Simulation summary

* the intermediate in the aqueous cleavage of the W-O bond of WO2(OH)-OWO2OH (a cluster model of WO3) by HBr, 3 further explicit waters, etchant at 1 mol/L, its parts already together, a path on which the metal first binds the new group; at this point: with the bond whole and a new group other than water on the metal: ωB97M-V/SMD//B3LYP-D4 Wiberg bond order (WBO) of the tungsten–oxygen bond to the leaving group 0.25, IAO-derived charge of the tungsten center 1.92 e, IAO partial charge of the leaving oxygen atom -0.83 e, bond order (Wiberg) of the new W–Br linkage 0.61
* first intermediate in the aqueous cleavage of the W-O bond of WO2(OH)-OWO2OH (a cluster model of WO3) by acetic acid, 3 further explicit waters, etchant at 1 mol/L, a path on which the metal first binds the new group; at this point: with the bond whole and a new group other than water on the metal: ωB97M-V/SMD//B3LYP-D4 Wiberg bond order (WBO) of the tungsten–oxygen bond to the leaving group 0.60, IAO-derived charge of the tungsten center 2.06 e, IAO partial charge of the leaving oxygen atom -0.82 e
* second transition state in the aqueous cleavage of the W-O bond of WO2(OH)-OWO2OH (a cluster model of WO3) by HO2⁻ (keeping its O-O bond), 3 further explicit waters, etchant at 1 mol/L, a path on which the metal first binds the new group; at this point: H transfer: ωB97M-V/SMD//B3LYP-D4 Wiberg bond order (WBO) of the tungsten–oxygen bond to the leaving group 0.64, IAO-derived charge of the tungsten center 2.09 e, IAO partial charge of the leaving oxygen atom -0.87 e
* first transition state for W–O bond cleavage in WO2(OH)-OWO2OH (WO3 cluster model) by H2SO4 in water, 3 further explicit waters, etchant at 1 mol/L, its parts already together, a path on which the metal first binds the new group; at this point: W-O forms: ωB97M-V/SMD//B3LYP-D4 Wiberg bond order (WBO) of the tungsten–oxygen bond to the leaving group 0.68, IAO-derived charge of the tungsten center 2.11 e, IAO partial charge of the leaving oxygen atom -0.81 e
* the first transition state in the aqueous cleavage of the W-O bond of WO2(OH)-OWO2OH (a cluster model of WO3) by HBr, 3 further explicit waters, etchant at 1 mol/L, its parts already together, a path on which the metal first binds the new group; at this point: W-Br forms: ωB97M-V/SMD//B3LYP-D4 Wiberg bond order (WBO) of the tungsten–oxygen bond to the leaving group 0.53, IAO-derived charge of the tungsten center 2.10 e, IAO partial charge of the leaving oxygen atom -0.79 e, Wiberg index for the partially formed W-Br bond 0.04
* the second transition state in the aqueous cleavage of the W-O bond of WO2(OH)-OWO2OH (a cluster model of WO3) by H3PO4, 3 further explicit waters, etchant at 1 mol/L, a path on which the metal first binds the new group; at this point: W-O forms: ωB97M-V/SMD//B3LYP-D4 Wiberg bond order (WBO) of the tungsten–oxygen bond to the leaving group 0.61, IAO-derived charge of the tungsten center 2.09 e, IAO partial charge of the leaving oxygen atom -0.80 e, Wiberg index for the partially formed W-O bond 0.07
* first intermediate in the aqueous cleavage of the W-O bond of WO2(OH)-OWO2OH (a cluster model of WO3) by HF with H3O⁺, 3 further explicit waters, etchant at 1 mol/L, its parts already together, a path on which the metal first binds the new group; at this point: with the bond whole and a new group other than water on the metal: ωB97M-V/SMD//B3LYP-D4 Wiberg bond order (WBO) of the tungsten–oxygen bond to the leaving group 1.07, IAO-derived charge of the tungsten center 2.18 e, IAO partial charge of the leaving oxygen atom -0.77 e, bond order (Wiberg) of the new W–F linkage 0.61
* second intermediate species formed as HCl splits the tungsten–oxygen bond of WO2(OH)-OWO2OH (a cluster mimicking WO3) in aqueous solution, 3 further explicit waters, etchant at 1 mol/L, its parts already together, a path on which the metal first binds the new group; at this point: with the bond whole and a new group other than water on the metal: ωB97M-V/SMD//B3LYP-D4 Wiberg bond order (WBO) of the tungsten–oxygen bond to the leaving group 0.25, IAO-derived charge of the tungsten center 1.95 e, IAO partial charge of the leaving oxygen atom -0.84 e, bond order (Wiberg) of the new W–Cl linkage 0.63
* intermediate formed during W–O scission of WO2(OH)-OWO2OH (WO3 model cluster) by H2PO4⁻ in water, 3 further explicit waters, etchant at 1 mol/L, a path on which the metal first binds the new group; at this point: with the bond whole and a new group other than water on the metal: ωB97M-V/SMD//B3LYP-D4 Wiberg bond order (WBO) of the tungsten–oxygen bond to the leaving group 0.39, IAO-derived charge of the tungsten center 2.06 e, IAO partial charge of the leaving oxygen atom -0.85 e